- tetragonal Mg₂PbGeSb₄ in #82: HSE06 hybrid DFT volume per atom 33.7 Å3/atom